Simulation summary

hybrid DFT (HSE06) run on m-HfO2, Zr substitutional on Hf paired with a Zr substitutional on Hf, net magnetization 0 μB (q = 0), 1 μB (q = -1) (remark: such values missed their lab check) finished: energy released on relaxing charge state 0 from the equilibrium geometry of charge state -1 to its own = 0.92 eV, Huang–Rhys factor S for relaxation in charge state 0 from the geometry of charge state -1 = 20, effective phonon frequency ħΩ for charge state 0 in the 0/-1 configuration coordinate diagram = 37 meV, effective phonon frequency ħΩ for charge state -1 in the 0/-1 configuration coordinate diagram = 34 meV
DD-r2SCAN run on bixbyite In2O3 (#206), Au substitutional on In, In site type: 6 × O at mean 2.18 Å, spin polarization 1 μB at q = +1 and 0 μB at q = 0, metastable minimum used for q = 0 (remark: one charge is never the lowest (negative U); such values missed their lab check) finished: energy released on relaxing charge state +1 from the equilibrium geometry of charge state 0 to its own = 1.14 eV, Huang–Rhys factor S for relaxation in charge state +1 from the geometry of charge state 0 = 29, effective phonon frequency ħΩ for charge state +1 in the +1/0 configuration coordinate diagram = 35 meV, energy released on relaxing charge state 0 from the equilibrium geometry of charge state +1 to its own = 1.28 eV, Huang–Rhys factor S for relaxation in charge state 0 from the geometry of charge state +1 = 40, effective phonon frequency ħΩ for charge state 0 in the +1/0 configuration coordinate diagram = 28 meV
HISS run on anatase (O2Ti), N substitutional on O, overall spin moment 1 μB when the defect charge is +4, 2 μB when it is +3, metastable arrangement when it is +4 (remark: it has rearranged away from the named sites; one charge is never the lowest (negative U); from an extrapolated curve; such values missed their lab check) finished: energy released on relaxing charge state +3 from the equilibrium geometry of charge state +4 to its own = 4.49 eV
DFT (r2SCAN) run on ZrSiO4 (I41/amd), vacancy of Si, net spin 0 μB at charge -2 and 1 μB at charge -3, in a metastable form at charge -3 (remark: one charge is never the lowest (negative U); such values missed their lab check) finished: energy released on relaxing charge state -2 from the equilibrium geometry of charge state -3 to its own = 0.94 eV, Huang–Rhys factor S for relaxation in charge state -2 from the geometry of charge state -3 = 23, effective phonon frequency ħΩ for charge state -2 in the -2/-3 configuration coordinate diagram = 32 meV, energy released on relaxing charge state -3 from the equilibrium geometry of charge state -2 to its own = 0.83 eV, Huang–Rhys factor S for relaxation in charge state -3 from the geometry of charge state -2 = 21, effective phonon frequency ħΩ for charge state -3 in the -2/-3 configuration coordinate diagram = 30 meV
DD-r2SCAN run on alpha-quartz SiO2 (P3221), S on O's site next to Sn on Si's site, net spin 1 μB at charge +1 and 0 μB at charge 0 (remark: such values missed their lab check) finished: energy released on relaxing charge state +1 from the equilibrium geometry of charge state 0 to its own = 1.16 eV, Huang–Rhys factor S for relaxation in charge state +1 from the geometry of charge state 0 = 53, effective phonon frequency ħΩ for charge state +1 in the +1/0 configuration coordinate diagram = 16 meV, energy released on relaxing charge state 0 from the equilibrium geometry of charge state +1 to its own = 1.33 eV, Huang–Rhys factor S for relaxation in charge state 0 from the geometry of charge state +1 = 51, effective phonon frequency ħΩ for charge state 0 in the +1/0 configuration coordinate diagram = 20 meV
DD-r2SCAN run on HfO4Zr (#7), Au substitutional on Hf, net magnetization 0 μB (q = +1), 1 μB (q = 0) (remark: such values missed their lab check) finished: energy released on relaxing charge state +1 from the equilibrium geometry of charge state 0 to its own = 1.43 eV, Huang–Rhys factor S for relaxation in charge state +1 from the geometry of charge state 0 = 38, effective phonon frequency ħΩ for charge state +1 in the +1/0 configuration coordinate diagram = 33 meV, energy released on relaxing charge state 0 from the equilibrium geometry of charge state +1 to its own = 1.74 eV, Huang–Rhys factor S for relaxation in charge state 0 from the geometry of charge state +1 = 61, effective phonon frequency ħΩ for charge state 0 in the +1/0 configuration coordinate diagram = 25 meV
HISS run on 4H-CSi, Be substitutional on Si paired with a Mg substitutional on Si, on two quasi-cubic Si lattice sites, total spin moment 0 μB in the -2 charge state and 1 μB in the -3 charge state, a metastable rather than ground state in the -3 charge state (remark: the spin is unsure; a lower electronic state was found; the pair isn't bound at some charges; such values missed their lab check) finished: energy released on relaxing charge state -2 from the equilibrium geometry of charge state -3 to its own = 0.53 eV, Huang–Rhys factor S for relaxation in charge state -2 from the geometry of charge state -3 = 14, effective phonon frequency ħΩ for charge state -2 in the -2/-3 configuration coordinate diagram = 34 meV, energy released on relaxing charge state -3 from the equilibrium geometry of charge state -2 to its own = 1.00 eV, Huang–Rhys factor S for relaxation in charge state -3 from the geometry of charge state -2 = 18, effective phonon frequency ħΩ for charge state -3 in the -2/-3 configuration coordinate diagram = 53 meV
DD-r2SCAN run on β-N4Si3, Tc substitutional on Si, net magnetization 1 μB (q = +2), 2 μB (q = +1) (remark: such values missed their lab check) finished: energy released on relaxing charge state +2 from the equilibrium geometry of charge state +1 to its own = 0.71 eV, Huang–Rhys factor S for relaxation in charge state +2 from the geometry of charge state +1 = 12, effective phonon frequency ħΩ for charge state +2 in the +2/+1 configuration coordinate diagram = 47 meV, energy released on relaxing charge state +1 from the equilibrium geometry of charge state +2 to its own = 0.74 eV, Huang–Rhys factor S for relaxation in charge state +1 from the geometry of charge state +2 = 13, effective phonon frequency ħΩ for charge state +1 in the +2/+1 configuration coordinate diagram = 48 meV
DD-r2SCAN run on GaInO4Zn (#10), Sn substitutional on Ga paired with a Zn-on-Ga antisite, cation-ordered cell, M = 1 μB at charge +1, M = 0 μB at charge 0 (remark: from an extrapolated curve; such values missed their lab check) finished: energy released on relaxing charge state +1 from the equilibrium geometry of charge state 0 to its own = 0.95 eV, Huang–Rhys factor S for relaxation in charge state +1 from the geometry of charge state 0 = 31
hybrid DFT (HSE06) run on zinc-blende AsGa (#216), Mg substitutional on Ga paired with interstitial H, overall spin moment 1 μB when the defect charge is -1, 0 μB when it is -2, metastable arrangement when it is -1 (remark: one charge is never the lowest (negative U); the pair isn't bound at some charges; depends on the cell's size; from an extrapolated curve; such values missed their lab check) finished: energy released on relaxing charge state -1 from the equilibrium geometry of charge state -2 to its own = 0.08 eV, Huang–Rhys factor S for relaxation in charge state -1 from the geometry of charge state -2 = 7.2
HISS run on c-BN, N vacancy, net magnetization 0 μB (q = +1), 1 μB (q = 0) (remark: such values missed their lab check) finished: energy released on relaxing charge state +1 from the equilibrium geometry of charge state 0 to its own = 1.16 eV, Huang–Rhys factor S for relaxation in charge state +1 from the geometry of charge state 0 = 13, effective phonon frequency ħΩ for charge state +1 in the +1/0 configuration coordinate diagram = 82 meV, energy released on relaxing charge state 0 from the equilibrium geometry of charge state +1 to its own = 0.73 eV, Huang–Rhys factor S for relaxation in charge state 0 from the geometry of charge state +1 = 9.2, effective phonon frequency ħΩ for charge state 0 in the +1/0 configuration coordinate diagram = 70 meV
HISS run on diamond cubic Si, substitutional Zn atom paired with interstitial C, net magnetization 1 μB (q = +1), 0 μB (q = 0) (remark: it has rearranged away from the named sites; the same atoms are lower as another defect; such values missed their lab check) finished: energy released on relaxing charge state +1 from the equilibrium geometry of charge state 0 to its own = 0.29 eV, Huang–Rhys factor S for relaxation in charge state +1 from the geometry of charge state 0 = 24, effective phonon frequency ħΩ for charge state +1 in the +1/0 configuration coordinate diagram = 12 meV, energy released on relaxing charge state 0 from the equilibrium geometry of charge state +1 to its own = 0.32 eV, Huang–Rhys factor S for relaxation in charge state 0 from the geometry of charge state +1 = 27, effective phonon frequency ħΩ for charge state 0 in the +1/0 configuration coordinate diagram = 12 meV
hybrid DFT (HSE06) run on zinc-blende GaP, Ti substitutional on Ga, net magnetization 0 μB (q = +1), 1 μB (q = 0) (remark: such values missed their lab check) finished: energy released on relaxing charge state +1 from the equilibrium geometry of charge state 0 to its own = 0.16 eV, Huang–Rhys factor S for relaxation in charge state +1 from the geometry of charge state 0 = 5.2, effective phonon frequency ħΩ for charge state +1 in the +1/0 configuration coordinate diagram = 28 meV, energy released on relaxing charge state 0 from the equilibrium geometry of charge state +1 to its own = 0.16 eV, Huang–Rhys factor S for relaxation in charge state 0 from the geometry of charge state +1 = 5.2, effective phonon frequency ħΩ for charge state 0 in the +1/0 configuration coordinate diagram = 29 meV
hybrid DFT (HSE06) run on 2H-Se2W, N substitutional on Se, net magnetization 1 μB (q = 0), 0 μB (q = -1) (remark: such values missed their lab check) finished: energy released on relaxing charge state 0 from the equilibrium geometry of charge state -1 to its own = 0.03 eV, Huang–Rhys factor S for relaxation in charge state 0 from the geometry of charge state -1 = 1.4, effective phonon frequency ħΩ for charge state 0 in the 0/-1 configuration coordinate diagram = 19 meV, energy released on relaxing charge state -1 from the equilibrium geometry of charge state 0 to its own = 0.03 eV, Huang–Rhys factor S for relaxation in charge state -1 from the geometry of charge state 0 = 1.5, effective phonon frequency ħΩ for charge state -1 in the 0/-1 configuration coordinate diagram = 19 meV
hybrid DFT (HSE06) run on baddeleyite (O2Zr), interstitial C, net magnetization 0 μB (q = +2), 1 μB (q = +1) (remark: one charge is never the lowest (negative U); such values missed their lab check) finished: energy released on relaxing charge state +2 from the equilibrium geometry of charge state +1 to its own = 1.63 eV, Huang–Rhys factor S for relaxation in charge state +2 from the geometry of charge state +1 = 33, effective phonon frequency ħΩ for charge state +2 in the +2/+1 configuration coordinate diagram = 46 meV, energy released on relaxing charge state +1 from the equilibrium geometry of charge state +2 to its own = 1.24 eV, Huang–Rhys factor S for relaxation in charge state +1 from the geometry of charge state +2 = 24, effective phonon frequency ħΩ for charge state +1 in the +2/+1 configuration coordinate diagram = 47 meV
DFT (r2SCAN) run on wurtzite AlN (P63mc), B on Al's site next to a vacancy of N, net spin 1 μB at charge -2 and 0 μB at charge -3, in a metastable form at charge -2 (remark: it has rearranged away from the named sites; one charge is never the lowest (negative U); the same atoms are lower as another defect; such values missed their lab check) finished: energy released on relaxing charge state -2 from the equilibrium geometry of charge state -3 to its own = 0.90 eV, Huang–Rhys factor S for relaxation in charge state -2 from the geometry of charge state -3 = 20, effective phonon frequency ħΩ for charge state -2 in the -2/-3 configuration coordinate diagram = 38 meV, energy released on relaxing charge state -3 from the equilibrium geometry of charge state -2 to its own = 0.94 eV, Huang–Rhys factor S for relaxation in charge state -3 from the geometry of charge state -2 = 19, effective phonon frequency ħΩ for charge state -3 in the -2/-3 configuration coordinate diagram = 43 meV
r2SCAN+rVV10 with HSE06 band edges run on BiSbTe3 (P2/m), Pt on Bi's site, an ordered alloy (remark: an unsure finite-size correction; a charge may not be stable; unreliable, as a larger cell changes the relaxation energy greatly; this method missed its lab check on levels) finished: reorganization energy for hole capture by the q = 0 defect = 0.17 eV, avg. phonon energy (h⁺ capture at q = 0) = 10 meV
HISS run on A-La2O3, Cr substitutional on La, net magnetization 3 μB (q = 0), 4 μB (q = -1) (remark: such values missed their lab check) finished: energy released on relaxing charge state 0 from the equilibrium geometry of charge state -1 to its own = 1.86 eV, energy released on relaxing charge state -1 from the equilibrium geometry of charge state 0 to its own = 2.04 eV
DFT (r2SCAN) run on rutile SnO2 (P42/mnm), Co on Sn's site, net spin 2 μB at charge +1 and 1 μB at charge 0 (remark: the spin is unsure; one charge would lose its carrier to a band; from an extrapolated curve; such values missed their lab check) finished: energy released on relaxing charge state +1 from the equilibrium geometry of charge state 0 to its own = 0.51 eV, Huang–Rhys factor S for relaxation in charge state +1 from the geometry of charge state 0 = 10
hybrid DFT (HSE06) run on sinoite (N2OSi2), O-on-N antisite, net magnetization 1 μB (q = -2), 0 μB (q = -3) (remark: one charge is never the lowest (negative U); such values missed their lab check) finished: energy released on relaxing charge state -2 from the equilibrium geometry of charge state -3 to its own = 1.77 eV, energy released on relaxing charge state -3 from the equilibrium geometry of charge state -2 to its own = 1.30 eV
hybrid DFT (HSE06) run on alpha-Al2O3 (#167), C substitutional on O, overall spin moment 1 μB when the defect charge is -1, 0 μB when it is -2, metastable arrangement when it is -1 (remark: such values missed their lab check) finished: energy released on relaxing charge state -1 from the equilibrium geometry of charge state -2 to its own = 1.39 eV, Huang–Rhys factor S for relaxation in charge state -1 from the geometry of charge state -2 = 21, effective phonon frequency ħΩ for charge state -1 in the -1/-2 configuration coordinate diagram = 59 meV, energy released on relaxing charge state -2 from the equilibrium geometry of charge state -1 to its own = 1.42 eV, Huang–Rhys factor S for relaxation in charge state -2 from the geometry of charge state -1 = 21, effective phonon frequency ħΩ for charge state -2 in the -1/-2 configuration coordinate diagram = 60 meV
hybrid DFT (HSE06) run on zinc-blende InP, In-on-P antisite, net magnetization 2 μB (q = +2), 3 μB (q = +1) (remark: the spin is unsure; such values missed their lab check) finished: energy released on relaxing charge state +2 from the equilibrium geometry of charge state +1 to its own = 0.26 eV, Huang–Rhys factor S for relaxation in charge state +2 from the geometry of charge state +1 = 26, effective phonon frequency ħΩ for charge state +2 in the +2/+1 configuration coordinate diagram = 9 meV, energy released on relaxing charge state +1 from the equilibrium geometry of charge state +2 to its own = 0.47 eV, Huang–Rhys factor S for relaxation in charge state +1 from the geometry of charge state +2 = 29, effective phonon frequency ħΩ for charge state +1 in the +2/+1 configuration coordinate diagram = 16 meV
HISS run on zircon-type HfO4Si, Fe substitutional on Hf, net magnetization 5 μB (q = -1), 4 μB (q = -2) (remark: such values missed their lab check) finished: energy released on relaxing charge state -1 from the equilibrium geometry of charge state -2 to its own = 1.00 eV, Huang–Rhys factor S for relaxation in charge state -1 from the geometry of charge state -2 = 17, effective phonon frequency ħΩ for charge state -1 in the -1/-2 configuration coordinate diagram = 49 meV, energy released on relaxing charge state -2 from the equilibrium geometry of charge state -1 to its own = 1.00 eV, Huang–Rhys factor S for relaxation in charge state -2 from the geometry of charge state -1 = 18, effective phonon frequency ħΩ for charge state -2 in the -1/-2 configuration coordinate diagram = 47 meV
HISS run on beta-Ga2O3 (#12), Li substitutional on Ga paired with the O vacancy, Ga site with 4 O neighbours at a mean 1.84 Å and O site with 3 Ga neighbours at a mean 1.91 Å, magnetic moment 1 μ_B at q = +1 and 0 μ_B at q = 0 (remark: such values missed their lab check) finished: energy released on relaxing charge state +1 from the equilibrium geometry of charge state 0 to its own = 1.38 eV, Huang–Rhys factor S for relaxation in charge state +1 from the geometry of charge state 0 = 34, effective phonon frequency ħΩ for charge state +1 in the +1/0 configuration coordinate diagram = 36 meV, energy released on relaxing charge state 0 from the equilibrium geometry of charge state +1 to its own = 1.52 eV, Huang–Rhys factor S for relaxation in charge state 0 from the geometry of charge state +1 = 33, effective phonon frequency ħΩ for charge state 0 in the +1/0 configuration coordinate diagram = 41 meV
hybrid DFT (HSE06) run on cuprite Cu2O, Cl substitutional on O, overall spin moment 1 μB when the defect charge is 0, 0 μB when it is -1, metastable arrangement when it is 0 (remark: it has rearranged away from the named sites; one charge is never the lowest (negative U); such values missed their lab check) finished: energy released on relaxing charge state 0 from the equilibrium geometry of charge state -1 to its own = 0.27 eV, energy released on relaxing charge state -1 from the equilibrium geometry of charge state 0 to its own = 0.22 eV
HISS run on rutile GeO2 (P42/mnm), Rh on Ge's site, net spin 2 μB at charge +1 and 1 μB at charge 0 (remark: such values missed their lab check) finished: energy released on relaxing charge state +1 from the equilibrium geometry of charge state 0 to its own = 0.75 eV, Huang–Rhys factor S for relaxation in charge state +1 from the geometry of charge state 0 = 10, effective phonon frequency ħΩ for charge state +1 in the +1/0 configuration coordinate diagram = 66 meV, energy released on relaxing charge state 0 from the equilibrium geometry of charge state +1 to its own = 0.77 eV, Huang–Rhys factor S for relaxation in charge state 0 from the geometry of charge state +1 = 10, effective phonon frequency ħΩ for charge state 0 in the +1/0 configuration coordinate diagram = 68 meV
DFT (r2SCAN) run on α-GaN, P substitutional on N paired with the N vacancy, net magnetization 1 μB (q = +2), 0 μB (q = +1) (remark: one charge is never the lowest (negative U); one charge would lose its carrier to a band; from an extrapolated curve; such values missed their lab check) finished: energy released on relaxing charge state +2 from the equilibrium geometry of charge state +1 to its own = 0.55 eV, Huang–Rhys factor S for relaxation in charge state +2 from the geometry of charge state +1 = 22
DD-r2SCAN run on MgO (#225), N substitutional on O, net magnetization 1 μB (q = +4), 0 μB (q = +3) (remark: it has rearranged away from the named sites; an unsure charge correction; such values missed their lab check) finished: energy released on relaxing charge state +4 from the equilibrium geometry of charge state +3 to its own = 1.75 eV, Huang–Rhys factor S for relaxation in charge state +4 from the geometry of charge state +3 = 23, effective phonon frequency ħΩ for charge state +4 in the +4/+3 configuration coordinate diagram = 73 meV, energy released on relaxing charge state +3 from the equilibrium geometry of charge state +4 to its own = 1.78 eV, Huang–Rhys factor S for relaxation in charge state +3 from the geometry of charge state +4 = 26, effective phonon frequency ħΩ for charge state +3 in the +4/+3 configuration coordinate diagram = 65 meV
r2SCAN+rVV10 with HSE06 band edges run on stibnite Sb2S3 (Pnma), interstitial N (remark: a lower state may be missing; unreliable, as a larger cell changes the relaxation energy greatly) finished: structural relaxation energy after a defect of charge +3 captures an electron = 0.25 eV, mean phonon energy ħω for electron capture at q = +3 = 30 meV
DD-r2SCAN run on wurtzite OZn (#186), Cu substitutional on Zn paired with the O vacancy, net magnetization 0 μB (q = +1), 1 μB (q = 0) (remark: a lower electronic state was found; one charge is never the lowest (negative U); from an extrapolated curve; such values missed their lab check) finished: energy released on relaxing charge state 0 from the equilibrium geometry of charge state +1 to its own = 1.39 eV
DFT (r2SCAN) run on 2H-MoS2 (#194), Re substitutional on Mo, net magnetization 0 μB (q = +1), 1 μB (q = 0) (remark: such values missed their lab check) finished: energy released on relaxing charge state +1 from the equilibrium geometry of charge state 0 to its own = 0.20 eV, Huang–Rhys factor S for relaxation in charge state +1 from the geometry of charge state 0 = 10, effective phonon frequency ħΩ for charge state +1 in the +1/0 configuration coordinate diagram = 20 meV, effective phonon frequency ħΩ for charge state 0 in the +1/0 configuration coordinate diagram = 17 meV, emission FWHM at 0 K for hole capture in charge state 0 = 0.16 eV
HISS run on rhombohedral AlLaO3 (#167), Ti substitutional on Al, net magnetization 0 μB (q = +1), 1 μB (q = 0) (remark: such values missed their lab check) finished: energy released on relaxing charge state +1 from the equilibrium geometry of charge state 0 to its own = 1.14 eV, Huang–Rhys factor S for relaxation in charge state +1 from the geometry of charge state 0 = 22, effective phonon frequency ħΩ for charge state +1 in the +1/0 configuration coordinate diagram = 46 meV, energy released on relaxing charge state 0 from the equilibrium geometry of charge state +1 to its own = 1.14 eV, Huang–Rhys factor S for relaxation in charge state 0 from the geometry of charge state +1 = 22, effective phonon frequency ħΩ for charge state 0 in the +1/0 configuration coordinate diagram = 45 meV